Compound; Case; Theory; Remark; Result
methyl-terminated amorphous SiO2 with residual OH (2.8 Si-CH3 and 1.4 OH per nm²), a model of SiOCH; "reaction Ru(acac)2(CO)2 → Ru(acac)2(CO)* + CO (Ru(acac)2(CO)2 = bis(acetylacetonato)dicarbonylruthenium) at a full inhibitor layer of acetic acid (bound by AcOH + OH* → C2H3O2* + H2O; 0.7 per nm²), 1.45 nm² cell, gas at 10 Pa"; transition-state theory on rev-vdW-DF2//r²SCAN+rVV10; "not checked against measurements; crowded by its periodic images; one patch of a glass that a learned potential made; the slab may have a lower form; with estimated vibrations"; log10 of the surface reaction rate constant relative to the adsorbed state, k in s⁻¹, T = 250 °C -10.0
a-HfO2 with an OH site density of 6.7 sites/nm²; "reaction [C7H17NO2Si]H* + Hf(NMe2)4 → [C7H17NO2Si]Hf(NMe2)3* + HNMe2 (Hf(NMe2)4 = tetrakis(dimethylamido)hafnium) at a full inhibitor layer of (3-aminopropyl)triethoxysilane (bound by APTES + H* → SiC7H18NO2* + C2H6O; 1.7 per nm²), less one molecule per cell,, 1.19 nm² cell, gas at 10 Pa"; transition-state theory on ωB97M-V//r²SCAN+rVV10; "not checked against measurements; one patch of a glass that a learned potential made; the reference layer relaxed to a lower form; with estimated vibrations"; log10 of the surface reaction rate constant relative to the adsorbed state, k in s⁻¹, T = 250 °C -4.7
bare (110) face of tungsten; "reaction Si(OH)(OtBu)3 → Si(OH)(OtBu)2* + OtBu* (Si(OH)(OtBu)3 = tris(tert-butoxy)(hydroxy)silane) at a full inhibitor layer of aniline (bound by aniline → C6H6N* + ½ H2; 2.7 per nm²), 1.48 nm² cell, gas at 10 Pa"; transition-state theory on optB88-vdW//r²SCAN+rVV10; "not checked against measurements; from a constrained structure, not a true saddle; with estimated vibrations"; log10 of the surface reaction rate constant relative to the adsorbed state, k in s⁻¹, T = 250 °C -45.2
hydroxylated monoclinic ZrO2(-111) with 4.5 bridging OH nm⁻²; "reaction O-[C3H9Si]* + MoO2Cl2 → O-MoO2Cl* + [C3H9Si]Cl at a full inhibitor layer of (dimethylamino)trimethylsilane (bound by SiMe3(NMe2) + H* → SiC3H9* + C2H7N; 3.0 per nm²), 1.33 nm² cell, gas at 10 Pa"; transition-state theory on optB88-vdW//r²SCAN+rVV10; "not checked against measurements; from a constrained structure, not a true saddle; the top may be a constrained point on the way into the layer; with estimated vibrations"; "log10 of the surface reaction rate constant relative to the adsorbed state, k in s⁻¹, T = 400 °C 3.0; log10 of the reactive sticking coefficient at 400 °C -11.7"
H-terminated Si(100)-(2×1), one H per surface dimer atom; "reaction Ru(acac)2(CO)2 → RuC12H14O6* (in which the surface's Si-Si bond parts; Ru(acac)2(CO)2 = bis(acetylacetonato)dicarbonylruthenium), 2.36 nm² cell, gas at 10 Pa"; transition-state theory on rev-vdW-DF2//r²SCAN+rVV10; "this method missed its lab check on sticking probabilities; with estimated vibrations"; log10 of the surface reaction rate constant relative to the adsorbed state, k in s⁻¹, T = 250 °C -7.5
bare Cu(111); "reaction Hf(MeCp)2Me2 → Hf(MeCp)2Me* + Me* (Hf(MeCp)2Me2 = dimethylbis(methylcyclopentadienyl)hafnium) at a full inhibitor layer of butanethiol (bound by BuSH → C4H9S* + ½ H2; 6.1 per nm²), less one molecule per cell,, 1.48 nm² cell, gas at 10 Pa"; transition-state theory on optB88-vdW//r²SCAN+rVV10; "not checked against measurements; a higher saddle may lie on the way; a surface atom is drawn up, over an unknown barrier; from a constrained structure, not a true saddle; its electronic state is in doubt; the inhibitors move aside, over an unknown barrier; with estimated vibrations"; log10 of the surface reaction rate constant relative to the adsorbed state, k in s⁻¹, T = 250 °C -17.5
amorphous Al2O3 with 7.2 OH per nm²; "reaction MoCl5 → MoCl4* + Cl* at a full inhibitor layer of pinacolborane (bound by HBpin + H* → BC6H12O2* + H2; 2.7 per nm²), less one molecule per cell,, 1.11 nm² cell, gas at 10 Pa"; transition-state theory on optB88-vdW//r²SCAN+rVV10; "not checked against measurements; from a constrained structure, not a true saddle; one patch of a glass that a learned potential made; the slab has a lower form; with estimated vibrations"; log10 of the surface reaction rate constant relative to the adsorbed state, k in s⁻¹, T = 400 °C 6.8
bare (0001) face of ruthenium; "reaction HfCpCl3 → Hf(C5H5)Cl2* + Cl* (HfCpCl3 = trichloro(cyclopentadienyl)hafnium) at a full inhibitor layer of bis(dimethylamino)dimethylsilane (bound by SiMe2(NMe2)2 → SiC6H17N2* + ½ H2; 1.9 per nm²), 1.57 nm² cell, gas at 10 Pa"; transition-state theory on rev-vdW-DF2//r²SCAN+rVV10; "not checked against measurements; from a constrained structure, not a true saddle; the inhibitors move aside, over an unknown barrier; the top may be a constrained point on the way into the layer; with estimated vibrations"; log10 of the surface reaction rate constant relative to the adsorbed state, k in s⁻¹, T = 250 °C -0.4
bare Mo(110); "reaction [C4H9S]* + Mo(CO)6 → [C4H9S]Mo(CO)5* + CO at a full inhibitor layer of butanethiol (bound by BuSH → C4H9S* + ½ H2; 5.9 per nm²), 1.54 nm² cell, gas at 10 Pa"; transition-state theory on r²SCAN+rVV10; "not checked against measurements; a structure isn't fully relaxed; from a constrained structure, not a true saddle; with estimated vibrations"; log10 of the surface reaction rate constant relative to the adsorbed state, k in s⁻¹, T = 250 °C -35.9
amorphous-like RuO2 layer on Ru(0001) with 3.8 surface OH per nm² (modelling Ru's native oxide); "reaction [C4H9S]* + HfCl4 → Cl* + [C4H9S]HfCl3 at a full inhibitor layer of butanethiol (bound by BuSH + OH* → C4H9S* + H2O; 3.8 per nm²), less one molecule per cell,, 1.57 nm² cell, gas at 10 Pa"; transition-state theory on rev-vdW-DF2//r²SCAN+rVV10; "not checked against measurements; from a constrained structure, not a true saddle; its electronic state is in doubt; one patch of a glass that a learned potential made; the reference layer relaxed to a lower form; with estimated vibrations"; log10 of the surface reaction rate constant relative to the adsorbed state, k in s⁻¹, T = 250 °C 6.9
H/Si0.5Ge0.5(100)-(2×1) (two H per dimer, one on each atom); reaction Si-H* + MoO2Cl2 → Si-Cl* + MoHO2Cl, 1.22 nm² cell, gas at 10 Pa; transition-state theory on HSE06-D3(BJ)//r²SCAN+rVV10; "r2SCAN+rVV10 missed its lab check on sticking probabilities; one random arrangement of the alloy; with estimated vibrations"; log10 of the surface reaction rate constant relative to the adsorbed state, k in s⁻¹, T = 250 °C 3.6
wurtzite CoO(0001) with 5.7 bridging OH per nm² (a model of cobalt's native oxide), carrying the product of Ru(dmbd)(CO)3 → Ru(dmbd)(CO)2* + CO; reaction Ru(dmbd)(CO)2* + H2 → RuH(CO)2(dmbd·H)*, 1.40 nm² cell, gas at 10 Pa; transition-state theory on rev-vdW-DF2//r²SCAN+rVV10; "not checked against measurements; this method nearly closes the oxide's gap"; log10 of the surface reaction rate constant relative to the adsorbed state, k in s⁻¹, T = 250 °C -3.2
amorphous Si3N4 with 4.3 NH2 and 4.3 NH per nm²; "reaction [C9H21NO3Si]H* + HfCl4 → [C9H21NO3Si]HfCl3* + HCl at a full inhibitor layer of (3-aminopropyl)triethoxysilane (bound by APTES → SiC9H22NO3* + H*; 1.7 per nm²), 1.16 nm² cell, gas at 10 Pa"; transition-state theory on rev-vdW-DF2//r²SCAN+rVV10; "not checked against measurements; from a constrained structure, not a true saddle; its edge-sharing tetrahedra may be unusually reactive; one patch of a glass that a learned potential made; the products lie above the transition state; the reference layer relaxed to a lower form; the slab has a lower form; with estimated vibrations"; log10 of the surface reaction rate constant relative to the adsorbed state, k in s⁻¹, T = 250 °C -2.4
H-terminated Ge(100)-(2×1), one H per surface dimer atom; reaction Ge-H* + Si2H6 → Ge-SiH3* + SiH4, 1.28 nm² cell, gas at 10 Pa; transition-state theory on ωB97M-V//r²SCAN+rVV10; "r2SCAN+rVV10 missed its lab check on sticking probabilities; other bonds change too; with estimated vibrations"; log10 of the surface reaction rate constant relative to the adsorbed state, k in s⁻¹, T = 250 °C -11.0
clean TiN(100); "reaction [C2F3O2]* + Mo(CO)6 → [C2F3O2]Mo(CO)5* + CO at a full inhibitor layer of CF3COOH (bound by CF3COOH → C2O2F3* + ½ H2; 5.6 per nm²), less one molecule per cell,, 1.78 nm² cell, gas at 10 Pa"; transition-state theory on optB88-vdW//r²SCAN+rVV10; "not checked against measurements; from a constrained structure, not a true saddle; with estimated vibrations"; log10 of the surface reaction rate constant relative to the adsorbed state, k in s⁻¹, T = 250 °C -37.5
amorphous Si2N2O (1.7 NH2/nm², 3.4 OH/nm², 3.4 NH/nm²); reaction Mo(PhEt)2 → Mo(PhEt)* + PhEt (Mo(PhEt)2 = bis(ethylbenzene)molybdenum), 1.18 nm² cell, gas at 10 Pa; transition-state theory on HSE06-D3(BJ)//r²SCAN+rVV10; "r2SCAN+rVV10 missed its lab check on sticking probabilities; a lower path may exist; a spin crossing wasn't calculated; a structure isn't fully relaxed; crowded by its periodic images; its edge-sharing tetrahedra may be unusually reactive; one patch of a glass that a learned potential made; the products lie above the transition state; the saddle may be that of another motion; the slab has a lower form; with estimated vibrations"; log10 of the surface reaction rate constant relative to the adsorbed state, k in s⁻¹, T = 250 °C -16.9